Computed values

r²SCAN+rVV10 gives HfO$_{2}$ + 6.25 at.% Ce (cation basis), orthorhombic Pbca, antipolar (lattice-matched to the polar phase's (001) plane under -1% biaxial strain, own minimum-energy orientation, cation disorder from a single Hf$_{30}$Ce$_{2}$O$_{64}$ SQS) (remark: not checked against measurements) an energy relative to the polar Pca21 film of -20.4 meV per formula unit.
r2SCAN gives Hf$_{0.5}$Zr$_{0.5}$O$_{2}$ in the tetragonal P42/nmc structure with Gd replacing 6.25% of the cations, charge-balanced by vacancies on 1.56% of the O sites (lattice-matched to the polar phase's (111) plane under +1% biaxial strain, own minimum-energy orientation, cation disorder from a single Hf$_{15}$Zr$_{15}$Gd$_{2}$O$_{63}$ SQS) (remark: the same calculation in r2SCAN+rVV10 missed its lab check; the tetragonal cell is distorted, and is tetragonal only on average) an energy relative to the polar Pca21 film of 22.4 meV per formula unit.
r2SCAN predicts that polar orthorhombic ZrO$_{2}$ (space group 29) with cation-site Ca at 3.12% and compensating O vacancies on 1.56% of the O sublattice (lattice-matched to the polar phase's (001) plane under +1% biaxial strain, own minimum-energy orientation, cation disorder from a single Zr$_{31}$CaO$_{63}$ SQS) (remark: not checked against measurements) has an energy relative to the polar Pca21 film of -5.3 meV per formula unit.
PBEsol predicts that monoclinic (P21/c) Hf0.5Zr0.5O2 with Ce on 6.25% of the cation sites (clamped to the polar phase's (001) plane at 0% biaxial strain, in its own lowest orientation, one quasi-random Hf15Zr15Ce2O64 cell) (remark: not checked against measurements) has an energy relative to the polar Pca21 film of -36.1 meV per formula unit.
r2SCAN gives Ca-doped monoclinic HfO$_{2}$ (P21/c) with Ca on 3.12% of cation sites and charge-compensating vacancies on 1.56% of O sites (lattice-matched to the polar phase's (111) plane under -2% biaxial strain, own minimum-energy orientation, cation disorder from a single Hf$_{31}$CaO$_{63}$ SQS) (remark: not checked against measurements; the monoclinic phase is strongly distorted) an energy relative to the polar Pca21 film of -0.2 meV per formula unit.
r²SCAN+rVV10 predicts that Hf$_{0.5}$Zr$_{0.5}$O$_{2}$, polar orthorhombic phase (Pca21) (lattice-matched to the polar phase's (111) plane under 0% biaxial strain, own minimum-energy orientation, cation disorder from a single Hf$_{16}$Zr$_{16}$O$_{64}$ SQS) (remark: not checked against measurements) has an energy relative to the polar Pca21 film of 0.0 meV per formula unit.
PBEsol predicts that polar orthorhombic ZrO$_{2}$ (space group 29) with cation-site Sr at 3.12% and compensating O vacancies on 1.56% of the O sublattice (lattice-matched to the polar phase's (001) plane under -1% biaxial strain, own minimum-energy orientation, cation disorder from a single Zr$_{31}$SrO$_{63}$ SQS) (remark: not checked against measurements) has an energy relative to the polar Pca21 film of 0.0 meV per formula unit.
r²SCAN+rVV10 predicts that the P42/nmc tetragonal modification of ZrO$_{2}$ (epitaxial constraint: polar phase (111), biaxial strain -1%, orientation chosen by lowest energy for this phase) (remark: this method missed its lab check) has an energy relative to the polar Pca21 film of 22.6 meV per formula unit.